DFT results

Compound & Space group & Case & Functional & Result \\
\hline
aluminium nitride & No. 186 & ordered alloy with indium at a site fraction x = 1/8 on the aluminum sublattice, wurtzite structure, neutral Al7InN8 cell of symmetry P3m1, in shear on (10-10) along [-12-10], other stresses relaxed & r²SCAN & strain energy (at 21% shear strain) 154.4 meV/atom; strain energy (at 22.3% shear strain) 170.9 meV/atom; strain energy (at 24.5% shear strain) 197.8 meV/atom; strain energy (at 28% shear strain) 238.0 meV/atom \\
LiTaO3 & R3c & LiNbO3-type structure, in shear on (01-12) along [0-111], other stresses relaxed & r²SCAN & strain energy (at 19.2% shear strain) 105.1 meV/atom; strain energy (at 21% shear strain) 119.0 meV/atom \\
elemental silicon & No. 227 & ordered alloy with boron at a site fraction x = 1/8 on the silicon sublattice, neutral Si7B cell of symmetry P-43m, in shear on (111) along [11-2], other stresses relaxed & r²SCAN & strain energy (at 1.4% shear strain) 0.4 meV/atom; strain energy (at 3.5% shear strain) 2.7 meV/atom; strain energy (at 7% shear strain) 11.1 meV/atom; strain energy (at 10.5% shear strain) 25.7 meV/atom; strain energy (at 14% shear strain) 46.9 meV/atom; strain energy (at 17.5% shear strain) 74.2 meV/atom \\
carborundum & No. 186 & 4H polytype, in hydrostatic tension & r²SCAN & strain energy (at 12% mean linear strain) 675.2 meV/atom; strain energy (at 14% mean linear strain) 869.2 meV/atom; strain energy (at 16% mean linear strain) 1073.5 meV/atom; strain energy (at 18% mean linear strain) 1284.9 meV/atom \\